At the ωB97X-D3(BJ) level, gaseous n-C5H12 (name: pentane) shows a Hirshfeld charge on each CH₃ group of 0.00 e and a Hirshfeld charge on each CH₂ group of 0.00 e.
At the ωB97X-D3(BJ) level, gaseous dmae⁻ (singlet, anion of: 2-dimethylaminoethoxyl radical) shows a Hirshfeld charge on each CH₃ group of -0.02 e, a Hirshfeld atomic charge of N of -0.19 e, a minimum Hirshfeld charge on a single CH₂ group of -0.16 e, a most positive Hirshfeld fragment charge of any CH₂ unit of -0.05 e and a Hirshfeld atomic charge of O of -0.57 e.
At the ωB97X-D3(BJ) level, gaseous dmae (name: 2-dimethylaminoethoxyl radical) shows a Hirshfeld charge on each CH₃ group of 0.08 e, a Hirshfeld atomic charge of N of -0.14 e, a minimum Hirshfeld charge on a single CH₂ group of 0.07 e, a most positive Hirshfeld fragment charge of any CH₂ unit of 0.11 e, a Hirshfeld atomic charge of O of -0.20 e and a Hirshfeld spin population per CH₃ group of 0.03.
At the ωB97X-D3(BJ) level, gaseous Me2SO2⁺ (doublet, cation of: dimethyl sulfone) shows a Hirshfeld charge on each CH₃ group of 0.30 e, a Hirshfeld atomic charge of S of 0.58 e, a minimum Hirshfeld atomic charge q(O) of -0.20 e, a maximum O partial atomic charge (Hirshfeld) of 0.03 e, a Hirshfeld spin population per CH₃ group of 0.07 and a S Hirshfeld spin population of 0.07.